LiC (Immm) by r²SCAN => longest C–neighbour distance in the first coordination sphere 1.252 Å